At the r²SCAN+rVV10 level, the (100) face of ZnCs2Br4 in Pnma (top layer Cs, then 2 Br, Br, Zn and Cs) shows a displacement of surface cesium atoms away from the middle of the slab of 0.01 Å.
According to r²SCAN+rVV10 with HSE06 band edges, substitutional Sb on the Sn site in SnZn2Se4 in I-4 has a zero-phonon line for hole capture in charge state 0 of 1.01 eV, a reorganization energy for hole capture by the q = 0 defect of 0.31 eV, a mean phonon energy ħω for hole capture at q = 0 of 20 meV, a HR factor S, lower limit (h⁺ capture, charge state 0) of 15.3, a classical activation energy for non-radiative capture of a hole by the defect with charge 0 of 0.40 eV and a photoluminescence peak energy for radiative recombination of a valence-band hole with the defect in charge state 0 of 0.70 eV.
According to r²SCAN with HSE06 band edges, a Mg interstitial in Cd3MgO4 in P-43m (optimal growth conditions for forming the defect) (remark: further charges may be stable) has a formation energy in the +2 charge state with the Fermi level at the valence band maximum of -2.33 eV, a formation energy in the +1 charge state with the Fermi level at the valence band maximum of -0.62 eV and a formation energy in the 0 charge state with the Fermi level at the valence band maximum of 1.18 eV.
At the r2SCAN level, the random-alloy phase of MgAlRhO4 in Fd-3m shows an average Al–O bond length of 1.93 Å and an average Rh–O bond length of 2.05 Å.
At the r2SCAN level, the (101) face of Ruddlesden-Popper Zn2K3F7 (top layer a half-occupied layer of K, then F, K and F) shows an energy separation of unfilled surface states below the conduction-band bottom of 0.22 eV and a mean in-plane tensile surface stress of 0.7 N/m.
According to HSE06, a Ba interstitial in Y2Ba2O5 in C2/m has a (2+/+) level relative to the valence band maximum of 3.75 eV and a (2+/+) level's depth below the conduction band minimum of 0.60 eV.
According to r²SCAN+U, a neutral Ni vacancy in NiSb2O6 in P42/mnm (Ni-rich) has a defect formation enthalpy ΔH_f of 6.47 eV.
At the r2SCAN level, the (114) face of Zn4Ag3Mg in Immm (top layer Zn4Ag3Mg, then Zn4Ag3Mg) shows a mean in-plane tensile surface stress of 2.6 N/m.
At the r²SCAN+rVV10 level, the random-alloy phase of Sr3Si0.625Ge0.375O in Pnma shows an atomic volume of 25.4 Å³ per atom.
At the r²SCAN with HSE06 band edges level, the H interstitial in Mg2SiO4 in Fd-3m (optimal growth conditions for forming the defect) shows a defect formation energy at mid-gap of 1.94 eV.
At the r2SCAN level, the (100) face of La4Ge3 in I-43d (top layer a half-occupied layer of Ge, then 2 La) shows a mean in-plane tensile surface stress of 0.6 N/m.
According to r2SCAN, the (001) face of FeMnSi2 in P2_1 (top layer Fe, then Si) has a work function of 4.50 eV.
According to r2SCAN, the (0001) surface of Ca2PdAuAs2 in P-6m2 (ending in half a plane of AuAs over Ca) has a displacement of surface gold atoms away from the middle of the slab of -0.09 Å and a displacement of surface arsenic atoms away from the middle of the slab of -0.16 Å.
At the HSE06 level, migration of the Ag interstitial in polar orthorhombic HfO2 (q = 0, unpaired electrons: 1) (remark: this method missed its lab check) shows a migration energy E_m parallel to [0 0 1] of 1.20 eV.
At the r²SCAN+rVV10 with HSE06 band edges level, N vacancy in C10H8Dy2N4O14S in C2/c (site 8f at 0.11 0.29 0.11) shows a zero-phonon line for hole capture in charge state -1 of 3.37 eV, a reorganization energy for hole capture by the q = -1 defect of 0.86 eV, a mean phonon energy ħω for hole capture at q = -1 of 136 meV, a classical activation energy for non-radiative capture of a hole by the defect with charge -1 of 1.83 eV, a photoluminescence peak energy for radiative recombination of a valence-band hole with the defect in charge state -1 of 2.51 eV and a PL FWHM (300 K, hole capture, initial charge -1) of 0.81 eV.
At the r²SCAN with HSE06 band edges level, a P interstitial in wurtzite BP (optimal growth conditions for forming the defect) shows a formation energy in the +1 charge state with the Fermi level at the valence band maximum of 6.78 eV, a formation energy in the 0 charge state with the Fermi level at the valence band maximum of 7.53 eV and a formation energy in the -1 charge state with the Fermi level at the valence band maximum of 8.38 eV.